DFT results

According to PBEsol on rescaled r2SCAN geometries, cleavage through a sheet of interstitial H in the (110) plane of GaAs [F-43m] (H sheet density 4.4 nm⁻² (1 per primitive in-plane cell), no net charge, cleaved between atomic layers 2.00 Å apart, mixed Ga/As termination on each side) (remark: not checked against measurements; may be of another magnetic state; the guests' form in the crystal is probably only metastable) has a change in relaxed ideal work of fracture per H atom (energy at the new surface minus that in the bulk, negative if embrittling) of -0.88 eV, a relative change in relaxed W_sep vs. the pure crystal of -45.3 % and a Griffith work of fracture after relaxation (both fracture surfaces together) of 0.756 J/m2.